Calculated properties

[rev-vdW-DF2] the reaction MoF4* → MoF3* + F* on Si-terminated Mo3Si(110): Mo-F bond length in the transition state (breaking bond) = 3.04 Å, magnitude of the imaginary frequency at the transition state in the rigid-slab approximation = 63 cm-1, net atomic Bader charges summed over the adsorbate in the transition state = -2.07 e, zero-point energy correction to the forward activation energy = -0.01 eV